First-principles data

1. h-BN [P63/mmc], C_B–Va_B pair, at the measured lattice, charge -1, spin 1/2, about Cs symmetry, nucleus: B with 3 N at 1.38 to 1.47 Å, 2.86 Å from the atom with the most spin: r²SCAN on HSE06 geometries nuclear quadrupole coupling constant of ¹¹B 3.64 MHz, net spin within the atom's Voronoi cell -0.006 electrons
2. HfO2 with an interfacial layer of SiO2 on Si0.75Ge0.25(001) strained to match silicon, added Cl atom (bonded to 1 Si at 2.06 Å; 1.4 Å into the amorphous SiO2 from the Si0.75Ge0.25/SiO2 interface at the channel's lower face) at a Si dangling bond (backed by two Ge and one O) with added Cl (charge 0; 0.5 Å into the amorphous SiO2 from the Si0.75Ge0.25/SiO2 interface at the channel's lower face) in a stack: DFT-HSE06 (remark: one small model of the interface; the alloy is an ordered stand-in) ground-state intrinsic atomic orbital (IAO) charge on the chlorine atom -0.28 e
3. monolayer WS2, one impact of a neutral 5 eV Cl atom, 0° (normal) incidence, 0.49 Å from S at the surface top and 1.42 Å from W 1.6 Å below the top, 0 K, depth below the topmost host atom, negative for positions above it: r²SCAN molecular dynamics (remark: one trajectory, not a mean) shortest projectile–atom distance in the 95.9 fs snapshot 2.13 Å, shortest projectile–atom distance in the 115 fs snapshot 2.62 Å, shortest projectile–atom distance in the 135.1 fs snapshot 3.46 Å
4. diamond cubic Si, Ga_Si–Ga_Si pair, total spin moment of 1 μB in the -1 charge state and 0 μB in the -2 charge state: HISS + one-dimensional multiphonon theory with HSE06 coupling (remark: the pair isn't bound at some charges; other routes probably dominate; such values missed their lab check badly, and real capture can be far faster) electron capture cross-section σ_n at 300 K via direct multiphonon emission, defect charge q = -1 before capture 1.5e-19 cm²
5. a single Ag adatom on bare rutile TiO2(110): transition-state theory on PBEsol with r²SCAN+rVV10's prefactor (remark: the same calculation in r2SCAN+rVV10 missed its lab check on barriers; the search for paths was incomplete; a saddle lies slightly off the traced path; depends on the slab's thickness) k_hop per path along the easiest direction (T = 25 °C) 2.8e+08 s⁻¹, k_hop per path along the easiest direction (T = 100 °C) 1.4e+09 s⁻¹, k_hop per path along the easiest direction (T = 250 °C) 9.2e+09 s⁻¹, k_hop per path along the easiest direction (T = 400 °C) 2.6e+10 s⁻¹
6. Pd [Fm-3m], I–vacancy complex, equilibrium vacancies, 1 bar I2, compound formation excluded: r²SCAN+rVV10 on rescaled r²SCAN geometries (remark: not checked against measurements; run without spin, though r2SCAN would give the crystal moments) log10 of the iodine solubility (atoms per host atom) at 100 °C -8.7, log10 of the iodine solubility (atoms per host atom) at 400 °C -6.7, log10 of the iodine solubility (atoms per host atom) at 800 °C -5.7
7. Ru [P63/mmc], randomly placed Mg atoms on Ru sites, 3.1 per 100 lattice sites, atoms at rest, averaged over directions: LDA + Kubo-Greenwood on PBEsol geometries electrical resistivity in the T → 0 limit 19.0 μΩ-cm, residual electrical resistivity normalized by defect concentration 6.1 μΩ cm per % of sites
8. amorphous InGaZnO_x (In/Ga/Zn molar ratio 1/1/2), O atom (bonded to 2 In and 2 Zn; 3.02 Å from the defect) at an O vacancy with one H 3.7 Å away (charge -1; as H on metal; the missing O was bonded to 2 Ga and 1 Zn; the metals nearest to the vacant site are Zn at 1.4 Å, In at 1.9 Å, Zn at 2.3 Å, Ga at 3.0 Å and Zn at 3.3 Å): HSE06 on r²SCAN geometries (remark: such values missed their lab check; a learned potential made the glass; metals trap two of the electrons, and in HSE06 such forms are almost never as stable as charge +1) ¹⁷O quadrupolar coupling constant C_Q -2.83 MHz
9. amorphous In-Zn oxide (In:Zn = 1:3), O atom (neighbours Zn at 1.98 Å (which has 4 O), Zn at 2.02 Å (4 O), In at 2.17 Å (5 O), In at 2.37 Å (6 O)), defect-free, quenched sample 6, 1 eV broadening, energy scale calibrated to ZnO's measured peak: LAK with a full core hole on r²SCAN geometries (remark: not checked against measurements; a learned potential made the glass) oxygen K-edge photoabsorption cross section at peak 1 of 3 0.91 Mb, O K-edge XAS peak cross-section (peak 2 of 3) 0.85 Mb, peak absorption cross section σ_peak at the oxygen K edge (3rd peak out of 3) 0.41 Mb
10. HfCp2Cl adsorbed on Hf/N-terminated HfN(100): r²SCAN+rVV10//rev-vdW-DF2 (remark: the same calculation in rev-vdW-DF2 missed its lab check) formation energy (reference phases: Hf(s), CH4(g), HCl(g), H2(g)) 7.06 eV
11. HfZrO4 [Pc], Sc on Hf's site next to a vacancy of O, on the O site with 2 Hf + 1 Zr neighbours at a mean 2.11 Å, net spin 1 μB at charge -2 and 0 μB at charge -3, in a metastable form at charge -2: DD-r²SCAN (remark: the pair isn't bound at some charges; the host also self-traps holes; such values missed their lab check) 0 K emission peak width (FWHM) for capture of a VBM hole by the -3 charge state 0.42 eV
12. aqueous oxidation of the Si-Si bond of SiF-Si at a corner of a ten-atom cage cut from silicon and capped with H, as on a (111) face (a cluster model of silicon) by H2SO5, extra explicit H2O: 3, etchant: 1 M and preassociated, oxidation: single-step: ωB97M-V/C-PCM//B3LYP-D4 (remark: this method missed its lab check) effective activation Gibbs energy at 25 °C (maximum rise above the lowest preceding minimum, reactants included) 140.5 kJ/mol, log10 of the pseudo-first-order Eyring rate constant per bond in s⁻¹ at 25 °C and 1 mol/L preassociated etchant -11.8
13. non-crystalline Ga-Zn oxide of metal composition Ga:Zn = 1:5, Ga atom (bonded to 4 O; 3.80 Å from the defect) at an O vacancy (charge 0; the missing O was bonded to 1 Ga and 3 Zn; nearest metals Ga at 1.5 Å, Zn at 1.6 Å, Zn at 2.7 Å, Zn at 2.8 Å and Zn at 3.1 Å): DFT-r2SCAN (remark: such values missed their lab check; a learned potential made the glass) ⁷¹Ga quadrupole coupling constant (C_Q) 16.8 MHz, η_Q 0.15
14. α-MoO3, W_i center: DFT-HSE06 (remark: a lower state may be missing; spin-orbit coupling matters here, and is left out; less sure for a partly filled d or f shell; a charge may not be stable; the host's gap is unsure; this method missed its lab check) trap level E_t − E_v (3+/2+) 2.52 eV, trap depth E_c − E_t (3+/2+) 1.00 eV, trap level E_t − E_v (2+/+) 2.71 eV, trap depth E_c − E_t (2+/+) 0.81 eV
15. Pd substituted at the Ru position in non-crystalline Ru80P20, sample mean, one value per site: RPBE on r²SCAN geometries (remark: not checked against measurements; a learned potential made the glass) E_sub with μ_Pd and μ_Ru set to the bulk elements 0.14 eV
16. hydrogen adatom on Si-terminated NbSi2(10-12) bearing 9.8 preadsorbed Si atoms per square nanometre, slab area 1.53 × 10⁻¹⁴ cm² per cell: RPBE//rev-vdW-DF2 (remark: the same calculation in rev-vdW-DF2 missed its lab check on clean surfaces) formation energy relative to H2(g) -0.37 eV, adsorption energy difference from the bare surface (positive if weaker) -0.05 eV
17. substitutional H at a top-layer Ni site of the Ni-terminated δ-Ni2Si(100) surface, lattice parameters b < a < c, off-centre H in the vacancy, with vacancy formation: rev-vdW-DF2 (remark: this method missed its lab check on pure metals) segregation energy relative to the equivalent site 4.4 Å below the surface (negative if this site is favored) -1.48 eV
18. amorphous W50Si20N30 with one added Ge atom, geometry-optimized from the largest cavities, site average: DFT-r2SCAN (remark: not checked against measurements; a learned potential made the glass; the glass settled further at some sites) solution energy with bulk germanium as the reference state 0.65 eV
19. the reaction SiF2I2* → SiFI2* + F* on Si/Ti-terminated Ti5Si3(0001): harmonic transition-state theory on r²SCAN+rVV10//rev-vdW-DF2 (remark: the same calculation in rev-vdW-DF2 missed its lab check on barriers; run without spin, with rev-vdW-DF2's change with spin added; the program warned about an electronic state; an adsorbate has partly split; the barrier may be too low, as DFT didn't follow the whole path; it probably has a faster way to split) log10 of the rate constant of the forward reaction in s⁻¹ at 200 °C 10.0, log10 of the rate constant of the forward reaction in s⁻¹ at 300 °C 10.5, log10 of the rate constant of the forward reaction in s⁻¹ at 400 °C 10.8
20. missing arsenic atom near the interface of In0.5Al0.5As coherently grown on In0.5Ga0.5As(001), 0.7 Å into the In0.5Ga0.5As from interface 1, at a site bonded to 1 Al + 1 Ga + 2 In: DFT-r2SCAN (remark: one site in one model; the same calculation in HSE06 missed its lab check) effective correlation energy U for defect charge q = 0 -0.03 eV, effective correlation energy U for defect charge q = -1 0.43 eV
21. TiAlN2 [I41/amd], Ga migration by the vacancy mechanism, an ordered alloy, on N's site, paired with a vacancy of N: RPBE on r²SCAN geometries (remark: not checked against measurements; activation energies built on it missed their lab check) 3D migration barrier 3.37 eV, highest transition-state energy among the impurity hops, referenced to the ground-state impurity–vacancy complex 0.84 eV
22. atomic Si adsorbed on Si-terminated PtSi(011) (axes b < a < c) precovered with 15.8 Si per nm², 1.58 nm² cell: RPBE//rev-vdW-DF2 (remark: the same calculation in rev-vdW-DF2 missed its lab check on clean surfaces; the search may have missed a lower arrangement of the layer) formation energy relative to SiH4(g) and H2(g) 0.37 eV, adsorption energy difference from the bare surface (positive if weaker) 0.13 eV
23. subsurface interstitial S under the Si-terminated IrSi(011) surface, axes b < a < c, 1.3 S atoms/nm², most stable site up to 2.15 Å deep: rev-vdW-DF2 (remark: metastable, as a structure with a displaced host atom lies over 1 eV lower) signed vertical distance of S above the clean slab's top atoms -2.31 Å, nearest-neighbor S–Si distance 2.09 Å, nearest-neighbor S–Ir distance 2.22 Å, net charge on sulfur (Bader partitioning) -0.66 e
24. Al0.75Sc0.25N with dual cation substitution by Mg (2.08%) and Hf (2.08%) in the layered-hexagonal (h-BN-type) phase, layers held planar, relaxed lattice parameters and positions (zero stress), one Al34Sc12HfMgN48 SQS, no configurational averaging: DFT-r2SCAN (remark: not checked against measurements) a lattice parameter 3.411 Å, unit-cell edge c 4.280 Å
25. zinc-blende ZnS, P_S center, net charge +3 e: DFT-r2SCAN (remark: such values missed their lab check, which had only other elements) initial-state Zn 2p ΔBE referenced to the defect-free host (1 atom, distance to defect center 4.1 Å, algebraic minimum over 2 nonequivalent sites at that distance) 1.01 eV, Zn 2p BE shift vs. defect-free bulk in the initial-state approximation (single atom 4.1 Å from the defect centre, higher-valued of 2 environments at this distance) 1.12 eV, S 2p E_B(defective) − E_B(pristine) in the initial-state picture for an atom 4.4 Å from the defect centre 1.04 eV, S 2p E_B(defective) − E_B(pristine) in the initial-state picture for an atom 4.5 Å from the defect centre 1.05 eV, Zn 2p E_B(defective) − E_B(pristine) in the initial-state picture for an atom 5.7 Å from the defect centre 1.38 eV
26. α-Al2O3 [R-3c], Cu_i center, M_tot = 1 μ_B at q = 0, M_tot = 0 μ_B at q = -1, metastable state at q = 0: DFT-HSE06 (remark: one charge is never the lowest (negative U)) mass-weighted displacement ΔQ between charge states 0 and -1 4.15 amu^½ Å, maximum ionic displacement between the 0 and -1 charge states 0.64 Å
27. rutile GeO2 [P42/mnm], As on Ge's site next to F on O's site, charge +1, spin 1/2, about Cs symmetry, nucleus: O with 1 As at 1.78 Å and 2 Ge at 1.93 to 1.95 Å, 1.78 Å from the atom with the most spin: DD-PBE0 on HSE06 geometries (remark: this charge is never the stable one) isotropic ¹⁷O HFCC -22.8 MHz, uniaxial hyperfine constant b of the oxygen-17 nucleus (A∥ = a + 2b) -5.58 MHz, C_Q(¹⁷O) 8.46 MHz, net spin within the atom's Voronoi cell 0.028 electrons
28. Si(CF3)(OH)2-OSiH3 cluster (modelling a low-k film or a silane monolayer) undergoing H3O⁺-assisted hydrolysis of its Si-O bond in water, 3 extra explicit H2O, [etchant] = 1 M, associative alternative to the lowest pathway found: ωB97M-V/SMD//B3LYP-D4 (remark: this method missed its lab check; probably too high, as the hydronium must stay beside the bond) effective activation Gibbs energy at 25 °C (maximum rise above the lowest preceding minimum, reactants included) 83.0 kJ/mol
29. single carbon atom on the (100) face of molybdenum: DFT-PBEsol (remark: probably depends on the cell's size) shortest interatomic distance to Mo at the equilibrium adsorption site (lowest in energy) 2.13 Å, z_ad − z_top(clean) at the lowest-energy site 0.60 Å, Bader charge at the preferred adsorption site -1.29 e, size of the adatom's Hirshfeld spin moment at its lowest-energy binding site 0.00 Bohr magnetons
30. bare C54-TiSi2(001), surface Ti atom (bonded to H and 8 Si, and to C and Si of the adsorbate; level with the adsorbate-free surface's top heavy atom) beside reacted SiMe3(OMe) (split into C3H9Si (on Si and Ti) and CH3O (on Ti)), coverage 0.64 per nm²: r²SCAN ΔSCF on r²SCAN+rVV10 geometries (remark: its lab check passed, but had no case like this; the thin slab distorts; the surface is metastable, as it has a lower form; other products may be lower) Ti 2p3/2 core-level shift with respect to the substrate line 0.48 eV, Ti 2p3/2 BE shift from the substrate line (initial-state part only) 0.86 eV, screening component of the substrate-referenced titanium 2p3/2 binding-energy shift -0.38 eV
31. Al(N(CH3)2)3 adsorbed on Al-terminated RuAl(100) precovered with 1.9 acac per nm², 1.61 nm² cell, acac: acetylacetonate: RPBE//rev-vdW-DF2 (remark: the same calculation in rev-vdW-DF2 missed its lab check on clean surfaces) ΔE_ads (negative for stable adsorption) 0.49 eV, adsorption energy difference from the bare surface (positive if weaker) 1.64 eV
32. HfSiO4 [I41/amd], Y_Hf–H_i pair, lowest formation energy configuration for each q: DFT-HSE06 (remark: the pair may not be bound; not checked against measurements) trap level E_t − E_v (0/2-) 5.14 eV, pressure coefficient of ε(0/-2) − E_V 8 meV/GPa, d[E_C − ε(0/-2)]/dP 17 meV/GPa